DFT results

1. TaCo2 (Fd-3m, no. 227), Hf-for-Ta substitution, 1/8 substitution: LDA (remark: doubtful) net spin magnetisation per cell 4.22 μB